Calculated properties

## Ti4Se3Te5 (space group Pm)
PET-OMat-S (machine-learned potential) results
remark: doubtful: it includes the strain energy of another functional's geometry
heat of formation: -0.86 eV atom⁻¹

## SnSiGe₂ (space group R3m, No. 160), uniaxial strain ∥ [0001]: +0.8%
DFT (PBE) results
V/N: 25.9 Å^3/atom

## zinc-blende GaSb (space group F-43m)
DFT (PBE) results
a-axis length: 6.215 Å
ρ: 5.298 g/cm^3
mean NN distance: 2.691 Å
distance from gallium to the closest atom in its first coordination shell: 2.691 Å
distance from gallium to the furthest atom in its first coordination sphere: 2.691 Å
experiment: a = 6.096 Å (300 K), density = 5.65 g/cm³ (zinc blende)

## ScTaO₄ (space group P4̄m2, No. 115), at the lattice parameters of YTaO₄
DFT (PBE) results
mean NN distance: 2.040 Å
⟨dNN⟩ (Sc site, 4-fold coordination): 2.087 Å